DFT results

r2SCAN run on •Si≡Si3 defect near the HfSiO4/Si(001) interface, 0.6 Å into the Si from interface 1, the upper (001) face of Si against HfSiO4, total charge 0, reaction: Si-H + H′2 → Si-H′ + HH′ (remark: one path at one site in one model; only H's modes are counted; the same calculation in HSE06 missed its lab check) finished: zero-point correction to the forward barrier (with hydrogen) = 0.053 eV, zero-point correction to the forward barrier (with deuterium) = 0.038 eV, zero-point correction to the reverse barrier (with hydrogen) = 0.052 eV, zero-point correction to the reverse barrier (with deuterium) = 0.037 eV, zero-point correction to the reaction energy (with hydrogen) = 0.001 eV, zero-point correction to the reaction energy (with deuterium) = 0.001 eV